Calculated properties

compound & symmetry & method & result \\
\hline
PbMgCdF$_{6}$ & P$\bar{3}$1c & DFT-r2SCAN & valence-band separation E$_{v1}$ − E$_{v2}$ 0.42 eV \\
TaZnAl4 & Pmmm & DFT-r2SCAN & Ta 5d partial density of states at the Fermi level per eV per Ta atom 0.75; Zn 3d partial density of states at the Fermi level per eV per Zn atom 0.011; Al 3p partial density of states at the Fermi level per eV per Al atom 0.17 \\
Cu$_{2}$ZnO$_{3}$ & Pmmn & DFT-r2SCAN & energy offset ΔE to the next same-spin valence band 0.00 eV \\
Nb$_{2}$Se$_{3}$ & P2$_{1}$/m & r2SCAN+rVV10 & 4d-projected electron count per Nb site in the occupied bands 4.2; normalized first moment of the occupied Nb 4d projected density of states about E$_{F}$ -2.75 eV; 4p-projected electron count per Se site in the occupied bands 4.3; normalized first moment of the occupied Se 4p projected density of states about E$_{F}$ -3.60 eV \\
BaAlGeH & P3m1 & DFT-r2SCAN & dE_g/dP 7.4 meV/GPa; calculated hydrostatic deformation potential of the gap (dE_g/dlnV) -0.36 eV; calculated dE_g^dir/d ln V -0.96 eV; hydrostatic bulk modulus 48.9 GPa \\
La3PdPt2Sn3 & P-62m & DFT-r2SCAN & NN Pd–Sn separation 2.83 Å; NN Pt–Sn separation 2.96 Å; NN La–Pt separation 3.13 Å \\
Na3LiSn2O6 & C2/m & DFT-r2SCAN & formation energy from the elements -1.97 eV atom⁻¹ \\
Zr$_{2}$CrZn$_{16}$ & R3m & DFT-r2SCAN & formation energy from the elements -0.16 eV atom⁻¹ \\